First-principles data

Q: What does QSGW give for Nb2O2BrF5 (P-1)?
A: The Eg^dir (QSGW) is 4.31 eV.

Q: What does HSE06 give for Zn2(SeO3)(SeO4) (P1)?
A: The computed direct band gap is 5.44 eV and the computed Eg^SOC is 5.02 eV.

Q: What does r2SCAN give for Fe12Pd4N3 (P4/mmm)?
A: The highest magnetic moment on any atom is 3.06 Bohr magnetons, the saturation magnetization is 1.86 T, the abs((N_↑ − N_↓)/(N_↑ + N_↓)) at EF is 72 % and the ferromagnetic stabilization energy relative to the lowest competing magnetic order is 41 meV per magnetic atom.

Task: estimate the r2SCAN+U result for CuMgV2O6 (P2_1/c).
Answer: atomic volume 11.0 Å3/atom

Task: estimate the r2SCAN+rVV10 result for Y2TiO7 (C2/m).
Answer: net magnetic moment μ 0.00 μB/atom

Task: estimate the r2SCAN result for MgNiFeRuO6 (R3).
Answer: incompressibility 182 GPa

Task: estimate the HSE06 result for YbBeCl4 (Pnna).
Answer: computed energy gap 4.20 eV

Q: What does r2SCAN+rVV10 give for Zr4AlSb5 (P2_1)?
A: The atomic volume is 23.1 Å3/atom.